Calculations on a surface Ta atom (bonded to 10 Ta, and to O of the adsorbate; level with the adsorbate-free surface's top heavy atom; one of 4 alike) beside intact adsorbed Mo(CO)6 on bare Ta(110) (coverage 0.81 per nm²) with r2SCAN+rVV10 yield a shortest Ta–Ta bond length of 2.79 Å, a longest Ta–Ta bond length of 3.38 Å and a Ta–O bond length to the adsorbate of 2.23 Å.